crystal; symmetry; case; method; ΔE_sub [eV]
inverse spinel TiMg2O4; #74; phosphorus substitutional on oxygen (P_O) (next to 3 Mg and 1 Ti), on 1 of 16 sublattice sites; MACE-MPA-0 (machine-learned potential); 7.3